1. Ge₂N₂O (Cmc2₁): PBE+D3(BJ) electron band mass 0.33 m_e
2. tantalum disulfide (TaS₂), freestanding sheet, bilayer, 180° twist, S above a hollow site: MS2 density of states within about 0.2 eV of the Fermi energy 0.737 states/eV per atom
3. SnTiO₄ (I4̄m2), 1:1 superlattice: rigid-ion Morse (force field) cell volume per atom 12.3 Å³ per atom
4. Al3Sn (I4/mmm): DFT-PBEsol ΔHf 0.12 eV per atom
5. ordered In₀.₅Ga₀.₅P₀.₅As₀.₅ (Pm): DFT-PBE lattice parameter along the a axis 7.170 angstrom, unit cell dimension b 4.138 angstrom, c 7.183 angstrom, crystal density 4.797 g/cm^3, average nearest-neighbor distance ⟨dNN⟩ 2.473 angstrom, lattice angle β of the conventional cell 109.3 °
6. TiSeTe (P3m1): DFT-PBE density of states within about 0.4 eV of the Fermi energy 0.430 states/eV per atom
7. HfSe2, sheet, two layers, turned 180°, Se over Hf: PBE+D3(BJ) theoretical minimum direct band gap 1.041 eV
8. YFeCuNi3 (P-6m2): DFT (LDA) density of states within about 0.4 eV of the Fermi energy 0.901 states/eV per atom, spin polarization near EF -37.31 %, maximum atom-resolved spin moment 2.228 Bohr magnetons